HF2⁻-induced splitting of the Si–N bond of the water-solvated silicon nitride cluster Si(NH2)2F-NHSiH3, no further explicit waters, etchant at 1 mol/L, associative path by DLPNO-CCSD(T)/CBS//B3LYP-D4 plus ωB97M-V/SMD solvation (remark: this method missed its lab check; with so few waters the separated reactants lie too high, so the etchant seems too reactive) => ΔG of the reactant complex vs. separated reactants (25 °C) 13.8 kJ/mol, Gibbs free energy change at 25 °C from the separated reactants to transition state 1 (Si-F bond-forming step) 32.6 kJ/mol, ΔG(INT1, adduct) at 25 °C relative to separated reactants 5.3 kJ/mol, free energy of the hydrogen-transfer transition state TS2 with respect to the isolated reactants at 25 °C 32.3 kJ/mol, relative free energy at 25 °C of the adduct formed as the second intermediate, with the sum of the isolated reactants set to zero 15.4 kJ/mol, Gibbs free energy of TS3 (Si-N bond cleavage) relative to the separated reactants at 25 °C 28.4 kJ/mol
the aqueous cleavage of the Si-O bond of SiF3-OSiH3 (a cluster model of SiO2) by H2F3⁻, 3 further explicit waters, etchant at 1 mol/L, associative path by ωB97M-V/C-PCM//B3LYP-D4 (remark: this method missed its lab check) => ΔG of the reactant complex vs. separated reactants (25 °C) 33.4 kJ/mol, Gibbs free energy change at 25 °C from the separated reactants to transition state 1 (Si-F bond-forming step) 34.3 kJ/mol, ΔG(INT1, adduct) at 25 °C relative to separated reactants -11.7 kJ/mol, Gibbs energy at 25 °C of the 2nd TS (Si–F bond formation, 3 hydrogen transfers) minus that of the separated reactants 12.0 kJ/mol, relative free energy at 25 °C of the adduct formed as the second intermediate, with the sum of the isolated reactants set to zero -19.2 kJ/mol, ΔG(INT3, adduct) vs. separated reactants at 25 °C -19.3 kJ/mol
the aqueous cleavage of the Si-C bond of Si(OH)3-CH2OH (a cluster model of a low-k film, as made or after a plasma) by HF2⁻, 3 further explicit waters, etchant at 1 mol/L, associative path by ωB97M-V/SMD//B3LYP-D4 (remark: this method missed its lab check) => ΔG of the reactant complex vs. separated reactants (25 °C) 20.6 kJ/mol, Gibbs free energy change at 25 °C from the separated reactants to transition state 1 (Si-F bond-forming step) 46.1 kJ/mol, ΔG(INT) vs. separated reactants (adduct, 25 °C) 21.6 kJ/mol, ΔG_TS2 relative to the free reactants (Si-C breaking with H transfer, T = 25 °C) 134.0 kJ/mol, product-complex free energy at 25 °C, referenced to the free reactants -111.8 kJ/mol
aqueous cleavage of the Si-O bond of Si(CH3)3-OSiH3 (a cluster model of a low-k organosilicate) by HF with acetic acid, 3 additional explicit water molecules, 1 M preassociated etchant, direct pathway without adduct formation by ωB97M-V/SMD//B3LYP-D4 (remark: this method missed its lab check) => ΔG of the reactant complex vs. separated reactants (25 °C) 26.6 kJ/mol, free energy of activation for Si–F bond formation with Si–O bond cleavage and 2 hydrogen transfers at 25 °C, measured from the isolated reactants 91.9 kJ/mol, product-complex free energy at 25 °C, referenced to the free reactants 12.1 kJ/mol
wet-chemical Si-H bond oxidation by aqueous H2O2 in a Si(SiH3)F2-H cluster representing silicon, 3 extra explicit H2O, [etchant] = 1 M, multistep oxidation pathway by ωB97M-V/SMD//B3LYP-D4 (remark: this method missed its lab check) => ΔG of the reactant complex vs. separated reactants (25 °C) 23.5 kJ/mol, relative Gibbs energy of TS1 (Si-O bond forming and H transfer, 25 °C, separated reactants taken as zero) 34.3 kJ/mol, ΔG(INT) vs. separated reactants (adduct, 25 °C) 30.5 kJ/mol, product-complex free energy at 25 °C, referenced to the free reactants -438.2 kJ/mol
aqueous cleavage of the Sn-O bond of Sn(CH3)(OH)2-OSn(OH)2CH3 (a cluster model of a tin-oxo resist) by OH⁻, 3 extra explicit H2O, [etchant] = 1 M, hydrolysis pathway by ωB97M-V/SMD//B3LYP-D4 (remark: this method missed its lab check; includes the metal's uptake of water; the metal may hold too few waters; forms with a further bridge, which can be much lower, were left out) => ΔG of the reactant complex vs. separated reactants (25 °C) -59.8 kJ/mol, product-complex free energy at 25 °C, referenced to the free reactants -33.1 kJ/mol
Si-Si bond cleavage by aqueous OH⁻ in the Si(OSiH3)2(SiH3)-SiH3 cluster model of silicon beneath its native oxide, associative pathway, 3 additional explicit waters, etchant concentration 1 mol/L by LC-ωPBE-D3(BJ)/SMD//B3LYP-D4 (remark: this method missed its lab check) => ΔG of the reactant complex vs. separated reactants (25 °C) 38.2 kJ/mol, ΔG(INT1, adduct) at 25 °C relative to separated reactants 7.6 kJ/mol, Gibbs free energy ΔG at 25 °C of the second transition state, in which the Si–Si bond breaks, referenced to infinitely separated reactants 23.3 kJ/mol, Gibbs energy of the 2nd intermediate with respect to the infinitely separated reactants at 25 °C (bond ruptured, new group attached to the centre) 5.3 kJ/mol, TS3 free energy referenced to the free reactants (H transfer, 25 °C) 2.3 kJ/mol, product-complex free energy at 25 °C, referenced to the free reactants -122.3 kJ/mol
reaction of the OH⁻ anion with Hf(OH)3–OHf(OH)3 (model compound for HfO2) that cleaves the Hf–O linkage in water, 4 extra explicit H2O, [etchant] = 1 M, hydrolysis pathway by ωB97M-V/SMD//B3LYP-D4 (remark: this method missed its lab check; includes the metal's uptake of water; the metal may hold too few waters; forms with a further bridge, which can be much lower, were left out) => ΔG of the reactant complex vs. separated reactants (25 °C) -119.6 kJ/mol, free energy barrier to Hf–O bond breaking measured from the isolated reactants at 25 °C -64.5 kJ/mol, product-complex free energy at 25 °C, referenced to the free reactants -99.4 kJ/mol